DFT results

With r²SCAN, we obtain for IrCs₂ClBr₅ (No. 107) a theoretical E_gap of 0.0 eV.
With HSE06, we obtain for Al₂WTi₃C₂ (No. 156) a theoretical E_gap of 0.0 eV.